{"formula": "[Cu(H2PO4)(H2O)5]+ (solvent: water)", "case": "octahedral, doublet, ligand bound by 1 phosphoryl O, protonated at phosphoryl O ×2; ligand, in any protonation state: phosphate", "xc": "B3LYP-D4/C-PCM with no outer waters", "harmonic wavenumber of the highest-frequency mode [cm^-1]": 3842}
{"formula": "[TiO(C3H2O4)(OH)2]²⁻(aq)", "case": "distorted square pyramidal, singlet, ligand bound by 2 carboxyl O; ligand, in any protonation state: malonate", "xc": "B3LYP-D4/C-PCM with no outer waters", "harmonic wavenumber of the highest-frequency mode [cm^-1]": 3812}
{"formula": "uncharged aqueous species [Hf(C3H6NO2)(OH)3(H2O)]", "case": "distorted octahedral, singlet, ligand bound by 1 amine N and 1 carboxyl O; ligand, in any protonation state: β-alaninate", "xc": "B3LYP-D4/C-PCM with no outer waters", "harmonic wavenumber of the highest-frequency mode [cm^-1]": 3858}
{"formula": "[Cu(C2H3N3)(H2O)5]2+ cation in aqueous media", "case": "octahedral, doublet, ligand bound by 1 ring N, protonated at ring N; ligand, in any protonation state: 1,2,4-triazole", "xc": "B3LYP-D4/C-PCM with no outer waters", "harmonic wavenumber of the highest-frequency mode [cm^-1]": 3839}
{"formula": "[Fe(NH2OH)(H2O)5]2+ cation in aqueous media", "case": "octahedral, quintet, ligand bound by 1 O on N, protonated at amine N; ligand, in any protonation state: hydroxylamine", "xc": "B3LYP-D4/C-PCM with no outer waters", "harmonic wavenumber of the highest-frequency mode [cm^-1]": 3832}
{"formula": "[Ti(C6H5O2)(OH)(H2O)4]2+ cation in aqueous media", "case": "octahedral, singlet, ligand bound by 1 phenolic O, protonated at phenolic O; ligand, in any protonation state: catecholate", "xc": "B3LYP-D4/C-PCM with no outer waters", "harmonic wavenumber of the highest-frequency mode [cm^-1]": 3805}
{"formula": "aqueous [Ni(HO2)3(H2O)3]⁻ ion", "case": "octahedral, triplet, ligand bound by 3 O, protonated at O ×3; ligand, in any protonation state: peroxide", "xc": "B3LYP-D4/C-PCM with no outer waters", "harmonic wavenumber of the highest-frequency mode [cm^-1]": 3828}
{"formula": "[Cu(CN)3]²⁻(aq)", "case": "trigonal planar, singlet, ligand bound by 3 C; ligand, in any protonation state: cyanide", "xc": "B3LYP-D4/C-PCM with no outer waters", "harmonic wavenumber of the highest-frequency mode [cm^-1]": 2201}
{"formula": "[Co(C3H4N2)(OH)(H2O)4]+ (solvent: water)", "case": "octahedral, quartet, ligand bound by 1 ring N, protonated at ring N; ligand, in any protonation state: imidazole", "xc": "B3LYP-D4/C-PCM with no outer waters", "harmonic wavenumber of the highest-frequency mode [cm^-1]": 3835}
{"formula": "aqueous [WO2F2(OH)2]²⁻", "case": "distorted octahedral, singlet", "xc": "B3LYP-D4/C-PCM with no outer waters", "harmonic wavenumber of the highest-frequency mode [cm^-1]": 3797}
{"formula": "aqueous [ReO2Cl2(OH)(H2O)]", "case": "distorted octahedral, singlet", "xc": "B3LYP-D4/C-PCM with no outer waters", "harmonic wavenumber of the highest-frequency mode [cm^-1]": 3794}
{"formula": "aqueous [Fe(C2H3N3)(OH)(H2O)4]²⁺", "case": "octahedral, sextet, ligand bound by 1 ring N, protonated at ring N; ligand, in any protonation state: 1,2,3-triazole", "xc": "B3LYP-D4/C-PCM with no outer waters", "harmonic wavenumber of the highest-frequency mode [cm^-1]": 3811}
{"formula": "uncharged aqueous species [MoOF4(H2O)]", "case": "distorted octahedral, S = 0", "xc": "B3LYP-D4/C-PCM with no outer waters", "harmonic wavenumber of the highest-frequency mode [cm^-1]": 3815}
{"formula": "uncharged aqueous species [Sn(OH)4(H2O)2]", "case": "distorted octahedral, S = 0", "xc": "B3LYP-D4/C-PCM with no outer waters", "harmonic wavenumber of the highest-frequency mode [cm^-1]": 3806}
{"formula": "aqueous [GaF3(OH)(H2O)2]⁻ ion", "case": "octahedral coordination, spin singlet", "xc": "B3LYP-D4/C-PCM with no outer waters", "harmonic wavenumber of the highest-frequency mode [cm^-1]": 3831}
{"formula": "[Pt(C3H4N2)(OH)(H2O)2]+ (solvent: water)", "case": "square planar, singlet, ligand bound by 1 ring N, protonated at ring N; ligand, in any protonation state: pyrazole", "xc": "B3LYP-D4/C-PCM with no outer waters", "harmonic wavenumber of the highest-frequency mode [cm^-1]": 3782}